hexagonal GaN, B–Cd complex (B<sub>Ga</sub>–Cd<sub>Ga</sub>), charge -1, atom: N with 1 B at 1.57 Å, 2 Ga at 1.95 to 1.96 Å and 1 Cd at 2.21 Å, 1.6 Å from the defect
functional: HSE06 ΔSCF on r2SCAN geometries
remark: such values missed their lab check
N 1s XPS chemical shift relative to the defect-free host: -0.77 eV

rock-salt ZrN (space group Fm-3m), Co-on-Zr substitution
functional: r²SCAN
remark: not checked against measurements
local moment of the impurity atom: 2.0 μB
change in total magnetic moment due to the defect: 2.3 μB
dE_f/dε for biaxial strain in the (001) plane, tension positive: 87 meV/%
∂E<sub>form</sub>/∂ε for [100] uniaxial loading with free lateral relaxation, tensile strain positive: 36 meV/%

Nb in place of one Ti atom 4.0 Å below the Al-terminated Al3Ti(110) surface
functional: BEEF-vdW on rescaled rev-vdW-DF2 geometries
remark: the same calculation in rev-vdW-DF2 missed its lab check on pure metals
substitutional formation energy E<sub>form</sub> (Nb supplied by solid niobium, Ti removed to solid titanium): -0.11 eV

Mo<sub>2</sub>N (space group I4<sub>1</sub>/amd), Ge-on-N substitution
functional: optB86b-vdW on r2SCAN geometries
remark: not checked against measurements; the host's order may not be its lowest; the perfect host can distort, which makes this less sure
Ge impurity formation energy, referenced to bulk Ge and N<sub>2</sub>: 4.84 eV